Computed values

DFT (r2SCAN) run on tetragonal MnGe2 (space group I4/mmm) finished: net magnetic moment μ = 0.96 μ_B/atom
r2SCAN-L run on PuAl3 (space group Pm-3m) (remark: not the ground state; doubtful) finished: net magnetic moment μ = 1.34 μ_B/atom
DFT (r2SCAN) run on monoclinic Cu2NiSnO4 (space group P2/m), ↑↑↓↓ finished: net magnetic moment μ = 0.00 μ_B/atom
DFT (r2SCAN) run on rhombohedral SrB2MnO6 (space group R-3), parallel spin alignment finished: net magnetic moment μ = 0.30 μ_B/atom
DFT (r2SCAN) run on cubic MnIrCoGe (space group F-43m) finished: net magnetic moment μ = 1.26 μ_B/atom
hybrid DFT (HSE06) run on tetragonal Mn7CuO8 (space group P4/mmm), lattice parameters set to Mg7CuO8 values finished: net magnetic moment μ = 2.14 μ_B/atom
SOGGA run on monoclinic VPtSe3Te (space group C2/m) finished: net magnetic moment μ = 0.21 μ_B/atom
SCAN run on cubic Ti3Ru (space group Fm-3m), pressure: 10 GPa finished: net magnetic moment μ = 0.70 μ_B/atom
DFT (PBEsol) run on L12 Fe3Ga, uniaxially strained by -1.5% along [111] finished: net magnetic moment μ = 1.70 μ_B/atom
LDA+U run on monoclinic C18H19Br2FeN6O3S2 (space group Cc) finished: net magnetic moment μ = 0.10 μ_B/atom
DFT (LDA) run on monoclinic MoBr4 (molybdenum tetrabromide) (space group C2/m) finished: net magnetic moment μ = 0.05 μ_B/atom
hybrid DFT (HSE06) run on tetragonal SrMnSn (space group P4/nmm), pressure: 0.5 GPa finished: net magnetic moment μ = 0.00 μ_B/atom
revTPSS run on tetragonal K2MoOCl5 (potassium oxopentachloromolybdate(V)) (space group I4mm), [100] axis strained by -3%, remaining dimensions unchanged finished: net magnetic moment μ = 0.00 μ_B/atom
DFT (PBEsol) run on monoclinic Mn2Co2Al7 (space group C2/m) (remark: doubtful: this method may have relaxed the cell to another structure than the given one) finished: net magnetic moment μ = 0.02 μ_B/atom
DFT (PBEsol) run on tetragonal V2Al5Fe (space group P-4m2) (remark: not the ground state) finished: net magnetic moment μ = 0.35 μ_B/atom
hybrid DFT (HSE06) run on tetragonal Pt3Ni5 (space group I-4m2) (remark: doubtful: the cell isn't fully relaxed) finished: net magnetic moment μ = 0.72 μ_B/atom